Calculated properties

With DFT (r2SCAN), we obtain for orthorhombic Al6La3Pt5 (Pmmn) an electrons per atom (filled shells, La 5d) of 2.3, a band centre from the Fermi level (filled shells, La 5d) of -2.88 eV, an electrons per atom (filled shells, La 4f) of 0.2, a band centre from the Fermi level (filled shells, La 4f) of -2.20 eV, an electrons per atom (filled shells, Pt 5d) of 9.0 and a band centre from the Fermi level (filled shells, Pt 5d) of -3.76 eV.
Calculations on orthorhombic Cs2NaSb2Y (Ibam) with r2SCAN+rVV10 yield an electrons per atom (filled shells, Cs 5p) of 6.0, a band centre from the valence band top (filled shells, Cs 5p) of -9.46 eV, an electrons per atom (filled shells, Y 4d) of 1.9, an electrons per atom (filled shells, Sb 5s) of 1.7, a band centre from the valence band top (filled shells, Sb 5s) of -7.83 eV and an electrons per atom (filled shells, Sb 5p) of 4.4.
With r2SCAN+rVV10, we obtain for rhombohedral Ce3PuRb3S8 (R-3m) an electrons per atom (filled shells, Pu 5f) of 5.2, a band centre from the Fermi level (filled shells, Pu 5f) of -0.98 eV, an electrons per atom (filled shells, S 3p) of 4.7 and a band centre from the Fermi level (filled shells, S 3p) of -2.60 eV.
With DFT (r2SCAN), we obtain for Mg2Au2Bi (P4/mbm) an electrons per atom (filled shells, Au 5d) of 9.8, a band centre from the Fermi level (filled shells, Au 5d) of -5.06 eV, an electrons per atom (filled shells, Bi 6s) of 1.9, a band centre from the Fermi level (filled shells, Bi 6s) of -11.24 eV, an electrons per atom (filled shells, Bi 6p) of 3.8 and a band centre from the Fermi level (filled shells, Bi 6p) of -3.37 eV.
With DFT (r2SCAN), we obtain for tetragonal Ag3Al5La2 (P-4m2) an electrons per atom (filled shells, La 5d) of 2.2, a band centre from the Fermi level (filled shells, La 5d) of -2.16 eV, an electrons per atom (filled shells, La 4f) of 0.2, a band centre from the Fermi level (filled shells, La 4f) of -1.57 eV, an electrons per atom (filled shells, Ag 4d) of 9.8 and a band centre from the Fermi level (filled shells, Ag 4d) of -5.24 eV.
With DFT (r2SCAN), we obtain for tetragonal In3La4Mg (I4/mmm) an electrons per atom (filled shells, In 5p) of 2.1 and a band centre from the Fermi level (filled shells, In 5p) of -1.36 eV.
With DFT (r2SCAN), we obtain for hexagonal Al3Ga2Mg3 (P63/mmc) an electrons per atom (filled shells, Ga 4s) of 1.4, a band centre from the Fermi level (filled shells, Ga 4s) of -5.79 eV, an electrons per atom (filled shells, Ga 4p) of 2.8, a band centre from the Fermi level (filled shells, Ga 4p) of -2.90 eV, an electrons per atom (filled shells, Al 3p) of 2.5 and a band centre from the Fermi level (filled shells, Al 3p) of -4.06 eV.
Calculations on monoclinic FrPPt (P21/c) with r2SCAN+rVV10 yield an electrons per atom (filled shells, Pt 5d) of 9.0, a band centre from the Fermi level (filled shells, Pt 5d) of -3.43 eV, an electrons per atom (filled shells, P 3p) of 3.9 and a band centre from the Fermi level (filled shells, P 3p) of -3.27 eV.
With DFT (r2SCAN), we obtain for cubic GeMnNbRu (F-43m) an electrons per atom (filled shells, Ge 4s) of 1.3, a band centre from the Fermi level (filled shells, Ge 4s) of -10.33 eV, an electrons per atom (filled shells, Ge 4p) of 2.9 and a band centre from the Fermi level (filled shells, Ge 4p) of -4.71 eV.
Calculations on tetragonal Bi2Ti4V (I4/mcm) with DFT (r2SCAN) yield an electrons per atom (filled shells, Ti 3d) of 2.9, a band centre from the Fermi level (filled shells, Ti 3d) of -1.20 eV, an electrons per atom (filled shells, V 3d) of 4.0, a band centre from the Fermi level (filled shells, V 3d) of -1.36 eV, an electrons per atom (filled shells, Bi 6s) of 1.7 and a band centre from the Fermi level (filled shells, Bi 6s) of -10.98 eV.
With r2SCAN+rVV10, we obtain for monoclinic C8H12N2S4 (P21/c) an electrons per atom (filled shells, C 2p) of 2.8, a band centre from the valence band top (filled shells, C 2p) of -5.22 eV, an electrons per atom (filled shells, H 1s) of 0.7, a band centre from the valence band top (filled shells, H 1s) of -5.51 eV, an electrons per atom (filled shells, N 2p) of 3.6 and a band centre from the valence band top (filled shells, N 2p) of -3.25 eV.
Calculations on C3H16Cd2N2O14S3 (P-1) with r2SCAN+rVV10 yield an electrons per atom (filled shells, N 2p) of 4.0, a band centre from the valence band top (filled shells, N 2p) of -6.84 eV, an electrons per atom (filled shells, H 1s) of 0.5, a band centre from the valence band top (filled shells, H 1s) of -5.93 eV, an electrons per atom (filled shells, Cd 4d) of 10 and a band centre from the valence band top (filled shells, Cd 4d) of -5.79 eV.
With r2SCAN+U, we obtain for trigonal Ba3CaO9U2 (P-3m1) an electrons per atom (filled shells, O 2p) of 4.9 and a band centre from the valence band top (filled shells, O 2p) of -2.94 eV.
With DFT (r2SCAN), we obtain for Hg (Cmmm) an electrons per atom (filled shells, Hg 5d) of 10 and a band centre from the Fermi level (filled shells, Hg 5d) of -7.16 eV.
With DFT (r2SCAN), we obtain for tetragonal In5IrZr (P4/mmm) an electrons per atom (filled shells, Zr 4d) of 3.2, a band centre from the Fermi level (filled shells, Zr 4d) of -2.33 eV, an electrons per atom (filled shells, Ir 5d) of 8.2, a band centre from the Fermi level (filled shells, Ir 5d) of -2.93 eV, an electrons per atom (filled shells, In 5s) of 1.0 and a band centre from the Fermi level (filled shells, In 5s) of -6.39 eV.
Calculations on SrPdO3 (Pnma) with DFT (r2SCAN) yield an electrons per atom (filled shells, Pd 4d) of 7.9, a band centre from the valence band top (filled shells, Pd 4d) of -3.73 eV, an electrons per atom (filled shells, O 2p) of 5.0 and a band centre from the valence band top (filled shells, O 2p) of -2.37 eV.